DFT results

According to DFT (LDA), monoclinic P21/c Hf0.5Zr0.5O2 with 3.12% cation-site Ba doping and 1.56% of O sites vacant for charge compensation (epitaxially strained to the (001) plane of the polar phase at 0% biaxial strain, in its own lowest-energy orientation, single Zr16Hf15BaO63 SQS) (remark: not checked against measurements) has a relative energy (polar Pca2_1 film = 0) of -23.5 meV per formula unit. According to HSE06 on r2SCAN+rVV10 geometries, antipolar orthorhombic (Pbca) HfO2 with Gd on 6.25% of the cation sites and compensating vacancies on 1.56% of the O sites (clamped to the polar phase's (001) plane at -1% biaxial strain, in its own lowest orientation, one quasi-random Hf30Gd2O63 cell) (remark: not checked against measurements) has a relative energy (polar Pca2_1 film = 0) of -15.8 meV per formula unit. According to r2SCAN+rVV10, tetragonal (P42/nmc) Hf0.5Zr0.5O2 with Y on 12.5% of the cation sites and compensating vacancies on 3.12% of the O sites (clamped to the polar phase's (001) plane at -2% biaxial strain, in its own lowest orientation, one quasi-random Hf14Zr14Y4O62 cell) (remark: this method missed its lab check) has a relative energy (polar Pca2_1 film = 0) of -25.5 meV per formula unit.